Simulation summary

| Crystal | Space group | System | Functional | Remark | Result |
|---|---|---|---|---|---|
| cluster of 4 Sn atoms on the 2×1-reconstructed Si(100) surface with one H adsorbed on each dimer atom | - | unreacted with the surface | r2SCAN+rVV10 | this method missed its lab check; rests on an intact structure that is metastable against reacting with the surface | energy of the heaped or upright form less the flat-lying form -0.11 eV |
| barium stannate | Pm-3m | cubic perovskite structure, in tension along [111], other stresses relaxed | r2SCAN | past the first instability in r2SCAN | strain energy (at 27.5% tensile strain) 547.2 meV/atom; strain energy (at 30% tensile strain) 623.8 meV/atom; strain energy (at 32.5% tensile strain) 701.5 meV/atom; strain energy (at 35% tensile strain) 780.0 meV/atom; strain energy (at 37.5% tensile strain) 858.2 meV/atom; strain energy (at 40% tensile strain) 934.7 meV/atom |
| chlorinated α-Al₂O₃(0001) slab with a terminal Cl density of 5.1 nm⁻² and a bridging OH density of 5.1 nm⁻² | - | O atom (in C9H21O3Ti; bonded to C and Ti) of the adsorbed product of the step O-H* + Ti(OiPr)4 → O-Ti(OiPr)3* + iPrOH, coverage 0.73 per nm² | r2SCAN ΔSCF on r2SCAN+rVV10 geometries | its lab check passed, but had no case like this; the product may have lower forms | core-level O 1s binding energy (from the vacuum level of the adsorbate-free surface, calibrated to one measured line) 538.51 eV; core-level O 1s binding-energy shift (relative to the substrate's own line) 0.38 eV; initial-state part of the O 1s shift (relative to the substrate's own line) 1.42 eV; final-state (screening) part of the O 1s shift (relative to the substrate's own line) -1.04 eV |
| amorphous indium gallium zinc oxide with an atomic ratio of In:Ga:Zn = 1:3:6 | - | O atom (bonded to 2 Ga and 2 Zn; 3.44 Å from the defect) at an O vacancy holding one H (charge +1; as H on metal; the missing O was bonded to 1 Ga and 3 Zn; nearest metals Zn at 1.6 Å, Ga at 2.3 Å, Zn at 2.5 Å, Ga at 3.0 Å and Zn at 3.2 Å) | HSE06 on r2SCAN geometries | such values missed their lab check; a learned potential made the glass | quadrupole coupling C_Q of ¹⁷O 3.75 MHz |
| surface reaction CH₃CH(CH₃)N* → CH₃C(CH₃)N* + H* over θ-CuAl₂(101) (Al/Cu termination) | - | - | optB88-vdW//rev-vdW-DF2 | not checked against measurements | reaction energy (each species adsorbed separately) 0.54 eV |
| F on O's site in amorphous InGaZnO4 (cooled at 3 K/ps) | - | at an O site originally bonded to Ga at 1.88 Å, Zn at 2.02 Å, Zn at 2.10 Å, In at 2.29 Å | r2SCAN | a learned potential made the glass; not checked against measurements; one site in one model | Fermi level, counted upwards from the conduction band minimum, at which the ion takes two electrons and parts into a neutral O vacancy and a distant ion (charge +1) 1.01 eV |
| tungsten | Pm-3n | one carbon atom captured by a single vacancy, the lowest of the inequivalent W sites, C next to 6 W | r2SCAN | - | Bader charge of C -1.35 e; Bader volume of C 11.2 Å³ |
| isolated (110)-oriented GaN slab with 10 cation planes, cut from the F-43m zinc blende structure | - | indexed on a 4.5 × 4.5 × 4.5 Å cell, 2×2 cell, with 3 HF taken up on each face per 57 Å² cell | one-shot HSE06 on r2SCAN+rVV10 orbitals and geometries | not checked against measurements | surface energy (mean of both faces, relative to the crystal and free HF at 0 K) -0.12 J/m2; energy relative to the bulk wurtzite (P63mc) phase and free HF at 0 K -3.7 meV per cation; energy of the crystal that it was cut from relative to the bulk wurtzite (P63mc) phase 17.9 meV per cation; energy change from the bare film (per HF taken up, negative if favorable) -2.453 eV |
| amorphous indium gallium zinc oxide with an atomic ratio of In:Ga:Zn = 2:1:2 | - | O atom (neighbours Ga at 1.87 Å (which has 4 O), In at 2.06 Å (4 O), In at 2.09 Å (5 O)), defect-free, quenched sample 7, 1 eV broadening, energy scale calibrated to ZnO's measured peak | LAK with a full core hole on r2SCAN geometries | not checked against measurements; a learned potential made the glass | peak cross-section of the O K-edge absorption (1st of 4 peaks) 0.76 Mb; peak cross-section of the O K-edge absorption (2nd of 4 peaks) 0.71 Mb; peak cross-section of the O K-edge absorption (3rd of 4 peaks) 0.72 Mb; peak cross-section of the O K-edge absorption (4th of 4 peaks) 0.92 Mb |
| amorphous In-Ga-Zn oxide (In:Ga:Zn = 5:1:6) | - | In atom (bonded to 5 O; 2.83 Å from the defect) at an O vacancy holding one H (charge +1; as H on metal; the missing O was bonded to 3 In and 1 Zn; nearest metals Zn at 2.0 Å, In at 2.3 Å, In at 2.4 Å, In at 2.8 Å and In at 2.8 Å) | HSE06 on r2SCAN geometries | such values missed their lab check, which had only other elements; a learned potential made the glass; the sign means little, as η is near 1 | quadrupole coupling C_Q of ¹¹⁵In -202 MHz |
| rutile TiO2 | P42/mnm | Tc on Ti's site, charge +1, spin 1, about C2 symmetry | DD-PBE0 on HSE06 geometries | - | net spin on all the O atoms 0.38 electrons; net spin on all the Tc atoms 1.49 electrons; net spin on all the Ti atoms 0.13 electrons |
| a-Si:H with 10 at.% H (H₁₂Si₁₀₈ model) | - | reaction Si-Si + CH3OH → Si-OCH3 + H-Si of one molecule with one Si-Si bond, at one 2.43 Å bond picked for a low product, with the attacked Si bonded to 4 Si, and the leaving Si to 4 Si at angles of 62°, 91° and 119° to the bond | r2SCAN on r2SCAN+rVV10 geometries | barely checked against measurements; a learned potential made the glass; other bonds change too; probably about 0.2 eV too low, to judge by coupled cluster on molecules; next to no barrier is left with zero-point energy; a higher saddle may lie on the way | activation barrier (from the molecule's lowest state beside the bond) 0.08 eV |
| an O vacancy with added NH near the interface of amorphous Al2O3 on amorphous InGaZnO4 | - | 0.2 Å into the amorphous InGaZnO4 from interface 1 | TASK | one site in one model; the glass itself may hold the carrier; the passivant doesn't stay bonded at the defect; includes a wider rearrangement of the stack; an unsure charge correction; the same calculation in HSE06 missed its lab check | transition level above valence band of amorphous InGaZnO4 (+6/+5) 0.52 eV |
| transfer of a CH₃CH(CH₂)CH₃ ligand from adsorbed Al(CH₃CH(CH₂)CH₃)2(Cp) to the Al-terminated Ni₂Al₃(10-11) surface, leaving Al(CH₃CH(CH₂)CH₃)(Cp)* | - | - | optB88-vdW//rev-vdW-DF2 | the same calculation in rev-vdW-DF2 missed its lab check; an adsorbate's ring lies on the surface, and has nearly left its metal | activation barrier from the adsorbed reactant 0.49 eV |
| rutile SnO2 | P42/mnm | Tc on Sn's site, net spin 1 μB at charge +2 and 2 μB at charge +1 | DD-r2SCAN | such values missed their lab check | relaxation energy (charge +2, from the geometry of charge +1) 0.83 eV; Huang Rhys factor (charge +2, from the geometry of charge +1) 15; effective phonon energy (charge +2, along the +2/+1 configuration coordinate) 48 meV; relaxation energy (charge +1, from the geometry of charge +2) 0.82 eV; Huang Rhys factor (charge +1, from the geometry of charge +2) 15; effective phonon energy (charge +1, along the +2/+1 configuration coordinate) 48 meV |
| low-cristobalite SiO₂ (101) facet terminated by single silanols at 4.9/nm² | - | adsorbed product of the step O-Ge(OEt)3* + Sb(SiMe3)3 → O-Ge(OEt)2(Sb(SiMe3)2)* + SiMe3(OEt) (earlier: Ge(OEt)4 binds at O-H and loses OEt as EtOH), coverage 0.61 per nm² | r2SCAN on r2SCAN+rVV10 geometries | the product may have lower forms | shift of the vacuum level by the adsorbate (relative to the adsorbate-free surface) -0.94 eV |
| ZrO₂ (polar orthorhombic, No. 29) doped with Sc and Mo on 6.25% and 3.12% of the cation sites respectively | - | stress-free, one quasi-random Zr29Sc2MoO64 cell, uniform polarization reversal with oxygen crossing the cation planes, through Pbcm | r2SCAN | not checked against measurements | switching barrier 140.5 meV per formula unit; energy of the reversed state relative to the start, with the dopants left in place 2.6 meV per formula unit; spontaneous polarization (half the charge switched along c) 69.6 μC/cm² |
| monoclinic hafnium oxide | - | complex of Sr on the Hf site and W on the Hf site, charge +1, spin 1/2, about C1 symmetry, nucleus: Sr with 7 O at 2.33 to 2.47 Å, part of the defect, 2.37 Å from the atom with the most spin | DD-PBE0 on HSE06 geometries | this charge is never the stable one; the isotropic part lacks core polarization | isotropic ⁸⁷Sr hyperfine coupling a -16.2 MHz; axial ⁸⁷Sr hyperfine coupling b (A∥ = a + 2b) -5.23 MHz |
| Zr substituting for Ni at the Σ5 (210)[001] symmetric tilt grain boundary in CsCl-type NiAl | - | one Zr atom per 0.37 nm² of boundary, pulled along its normal at 0 K with the lateral lattice held, 88-site bicrystal 5.7 Å across at its narrowest with boundaries 14 Å apart | PBEsol | not checked against measurements; the boundary with Zr gave way in part first, so it may depend much on the loading steps | change in the ideal tensile strength from the clean boundary's -25.9 % |
| amorphous TiSi2O6 | - | one He atom, at one cell's lowest site, centred 2.98 Å from the nearest atom of the undisturbed glass, closest contact He to O 2.98 Å | PBE0-D3(BJ) on r2SCAN+rVV10 geometries | not checked against measurements; a learned potential made the glass | solution energy (from the free gas, negative if bound) -0.06 eV |
| gallium phosphide | - | Sn on the P site, net spin 1 μB at charge 0 and 0 μB at charge -1 | DD-r2SCAN | such values missed their lab check | emission width at 0 K (electron capture at charge 0) 0.20 eV; emission width at 0 K (hole capture at charge -1) 0.14 eV |
| layered hexagonal (held flat) AlN with Ca on 16.7% of the cation sites and Zr on 16.7% of the cation sites | - | clamped to the wurtzite phase's (0001) plane at -1% biaxial strain, one quasi-random Al32Ca8Zr8N48 cell | HSE06 on r2SCAN+rVV10 geometries | not checked against measurements | highest filled level relative to the wurtzite film's (aligned at the anions) 0.25 eV; lowest empty level relative to the wurtzite film's (aligned at the anions) -0.25 eV |
| rhodium aluminide | Pm-3m | in tension along [111], other stresses relaxed | r2SCAN | past the first instability in r2SCAN | strain energy (at 17.5% tensile strain) 210.7 meV/atom; strain energy (at 20% tensile strain) 253.7 meV/atom; strain energy (at 22.5% tensile strain) 296.7 meV/atom; strain energy (at 25% tensile strain) 339.4 meV/atom; strain energy (at 27.5% tensile strain) 381.4 meV/atom; strain energy (at 30% tensile strain) 422.3 meV/atom |
| amorphous In-Ga-Zn oxide (In:Ga:Zn = 3:1:1) | - | In atom (bonded to 5 O at 2.07 to 2.18 Å), defect-free, quenched sample 5 | r2SCAN with semicore states | such values missed their lab check, which had only other elements; a learned potential made the glass | quadrupole coupling C_Q of ¹¹⁵In 276 MHz |
| CH₃CH₂CH₂CH₂(ads) → CH₃CH₂CH₂CH(ads) + H(ads) on clean Si-terminated ZrSi₂(021), axes c < a < b | - | - | rev-vdW-DF2 | - | C-H distance in the transition state (breaking bond) 1.81 Å; magnitude of the transition state's imaginary frequency (rigid slab) 856 cm-1; net Bader charge on the adsorbate in the transition state -1.17 e; zero-point correction to the forward barrier -0.16 eV |
| cubic diamond (carbon) | - | complex of S on a lattice site and interstitial C, charge +2, C1 symmetry, further mode above the host's phonon bands: the only one, largest on a C with 4 C as neighbours | r2SCAN | - | harmonic wavenumber 1386 cm-1 |
| reaction cyclo[CCCHCHCHCH]* → CCHCHCHCHC* on Mo/Si-terminated tetragonal MoSi2(110) | - | - | harmonic transition-state theory on r2SCAN+rVV10//rev-vdW-DF2 | the same calculation in rev-vdW-DF2 missed its lab check on barriers | log10 of the forward rate constant in s⁻¹ (200 °C) -9.1; log10 of the forward rate constant in s⁻¹ (300 °C) -5.2; log10 of the forward rate constant in s⁻¹ (400 °C) -2.4; log10 of the backward rate constant in s⁻¹ (300 °C) -7.3 |
| I-adsorbed Ir(100) (θ = 10.2 I/nm², initially adsorbate-free surface) | - | reaction I(g) → I(surface), 1.18 nm² cell | RPBE//r2SCAN+rVV10 | r2SCAN+rVV10 missed its lab check; a rebuilt layer, which a real surface needn't reach | mean reaction energy (from zero up to this coverage) -1.76 eV |
| gaseous Ti(OMe)4(OH2) | - | name: aquatetramethoxotitanium | binary-encounter-Bethe (BEB) theory on G0W0 levels//ωB97X-D3(BJ) | not checked against measurements | total electron-impact ionization cross section at 70 eV 26.2 Å²; total electron-impact ionization cross section at 100 eV 26.1 Å²; total electron-impact ionization cross section at 200 eV 21.6 Å²; total electron-impact ionization cross section at 500 eV 13.1 Å²; total electron-impact ionization cross section at 1000 eV 8.06 Å² |
| gaseous HfBr(NMe2)2 | - | name: bromobis(dimethylamido)hafnium | binary-encounter-Bethe (BEB) theory on G0W0 levels//ωB97X-D3(BJ) | not checked against measurements | total electron-impact ionization cross section at 50 eV 26.1 Å²; total electron-impact ionization cross section at 70 eV 27.0 Å²; total electron-impact ionization cross section at 100 eV 25.8 Å²; total electron-impact ionization cross section at 200 eV 20.0 Å²; total electron-impact ionization cross section at 500 eV 11.6 Å²; total electron-impact ionization cross section at 1000 eV 6.97 Å² |
| amorphous indium gallium zinc oxide with an atomic ratio of In:Ga:Zn = 2:1:3 | - | Zn atom (bonded to 4 O at 1.92 to 2.05 Å), defect-free, quenched sample 3 | LAK on r2SCAN geometries | such values missed their lab check; a learned potential made the glass; the sign means little, as η is near 1 | quadrupole coupling C_Q of ⁶⁷Zn -18.1 MHz |
| zinc oxide | - | Rh on the Zn site, charge 0, spin 3/2, about C3v symmetry, nucleus: O with 4 Zn at 1.97 to 1.99 Å, 3.21 Å from the atom with the most spin | HSE06 | - | isotropic ¹⁷O hyperfine coupling a -1.78 MHz; axial ¹⁷O hyperfine coupling b (A∥ = a + 2b) -0.57 MHz; quadrupole coupling eQVzz/h of ¹⁷O 0.12 MHz; net spin on the atom (in its Voronoi cell) 0.009 electrons; net s spin on the atom (in its PAW sphere) 0.001 electrons; net p spin on the atom (in its PAW sphere) 0.004 electrons |